Relaxed structures from a DFT study of Nb on Hf's site next to Sr on Hf's site in HfO2 (P21/c)

They can include metastable forms, forms that only their symmetry keeps from distorting, and reference structures, such as a clean host or a free molecule. Many lattices were held, and may come from another functional. Learned potentials proposed many of the starting structures, and made any amorphous part.

A supercell with the defect (46 Hf, 1 Nb, 96 O and 1 Sr atoms, net moment 1 μB), relaxed in HSE06:
144
Lattice="-4.2489 10.3633 -5.2169 4.2489 10.3633 5.2169 11.0918 -5.1816 -5.2374" pbc="T T T"
Nb 7.745 5.466 -8.929
O 6.198 6.506 -7.999
O 6.662 3.868 -7.735
O 6.64 9.028 -7.731
O 8.51 0.881 -7.054
O 3.387 6.062 -7.051
O 8.409 6.062 -7.034
O 8.5 11.241 -7.034
Hf 5.074 4.962 -6.756
Hf 5.078 10.151 -6.754
Hf 7.308 2.377 -6.315
Hf 2.183 7.565 -6.3
Hf 7.272 7.579 -6.308
O -1.269 8.656 -6.244
O 9.02 -1.733 -6.054
O 9.03 3.455 -6.067
O 3.915 3.458 -6.031
O 3.946 8.623 -6.047
O 9.013 8.631 -6.042
O 10.858 -3.887 -5.354
O 0.759 6.299 -5.391
O 5.737 6.435 -5.359
O 10.837 6.442 -5.351
O 10.8 11.691 -5.396
O 5.737 1.251 -5.336
O 10.835 1.267 -5.304
O 0.575 11.643 -5.329
O 5.753 11.618 -5.335
O 1.206 9.183 -5.221
O 6.222 3.919 -5.12
O 6.229 9.117 -5.112
O 8.041 1.727 -4.439
O 2.953 6.908 -4.416
O 8.03 6.904 -4.427
O -2.254 12.097 -4.364
O 2.919 12.065 -4.429
O 8.07 12.094 -4.411
Hf 9.754 -2.356 -4.172
Hf 9.733 7.967 -4.154
Hf 4.638 13.154 -4.151
Hf 4.662 2.796 -4.143
Hf 9.765 2.802 -4.142
Sr -0.56 7.867 -4.104
Hf 4.649 7.99 -4.144
Hf -0.44 13.172 -4.136
Hf 9.792 13.204 -4.128
Hf 6.867 0.21 -3.709
Hf 11.976 0.229 -3.701
Hf 1.796 5.385 -3.692
Hf 6.869 5.385 -3.7
Hf 11.969 5.391 -3.705
Hf 1.726 10.536 -3.71
Hf 6.879 10.587 -3.702
Hf 6.866 15.762 -3.693
Hf 11.929 10.44 -3.605
O 8.599 -0.851 -3.441
O 3.494 4.288 -3.405
O 8.596 4.318 -3.432
O 3.473 9.491 -3.42
O 8.603 9.504 -3.431
O -1.802 9.709 -3.406
O 3.483 14.67 -3.436
O 8.588 14.673 -3.42
O 5.314 1.333 -2.728
O 10.432 1.342 -2.716
O 5.327 6.513 -2.741
O 10.407 6.51 -2.737
O 0.166 11.708 -2.722
O 5.307 11.7 -2.732
O 10.405 11.687 -2.71
O 5.306 16.877 -2.747
O 5.792 -1.349 -2.556
O 0.32 6.36 -2.565
O 0.671 3.791 -2.503
O 5.802 3.837 -2.504
O 10.896 3.845 -2.491
O 5.786 9.028 -2.511
O 10.875 8.999 -2.494
O 0.671 14.204 -2.506
O 5.79 14.207 -2.502
O 0.686 9.113 -2.394
O 2.497 0.89 -1.82
O 7.615 0.864 -1.825
O 7.609 6.033 -1.806
O 12.712 6.045 -1.818
O 2.602 6.096 -1.818
O 7.597 11.215 -1.801
O 2.511 11.253 -1.817
O 2.498 16.397 -1.803
Hf -0.906 15.295 -1.554
Hf 4.232 -0.234 -1.548
Hf -0.849 4.975 -1.504
Hf 4.232 4.961 -1.528
Hf 9.326 4.954 -1.533
Hf 9.303 10.149 -1.52
Hf -0.9 10.171 -1.505
Hf 4.216 10.15 -1.546
Hf 4.24 15.307 -1.536
Hf 1.333 17.962 -1.242
Hf 1.324 2.376 -1.112
Hf 6.434 2.355 -1.086
Hf 11.568 2.385 -1.076
Hf 11.545 7.539 -1.08
Hf 1.328 7.551 -1.087
Hf 6.438 7.554 -1.099
Hf 1.341 12.726 -1.091
Hf 6.434 12.742 -1.083
O 8.158 3.44 -0.819
O 3.03 3.464 -0.778
O 13.297 3.465 -0.805
O 8.169 8.61 -0.838
O 3.044 8.657 -0.802
O 3.042 13.82 -0.805
O 4.893 6.432 -0.126
O 9.988 6.426 -0.125
O 4.867 11.607 -0.117
O 0.241 3.947 0.113
O 5.354 3.919 0.115
O 10.464 3.918 0.11
O 0.213 9.109 0.15
O 5.36 9.105 0.096
O 10.471 9.106 0.084
O 5.36 14.222 0.123
O 0.209 14.301 0.114
O 0.235 19.601 0.148
O 1.551 17.283 0.719
O 2.073 6.888 0.791
O 7.174 6.92 0.811
O 12.299 6.9 0.786
O 2.044 12.099 0.813
O 7.183 12.095 0.789
Hf 3.773 8.001 1.05
Hf 8.904 7.991 1.069
Hf 3.793 13.156 1.077
Hf 6.024 5.395 1.506
Hf 6.021 10.587 1.504
O 7.76 9.548 1.721
O 2.599 4.294 1.819
O 2.583 9.486 1.81
O 2.639 14.727 1.782
O 4.444 6.513 2.453
O 4.424 11.683 2.487
O 4.875 9.054 2.676
Hf 3.338 10.174 3.685
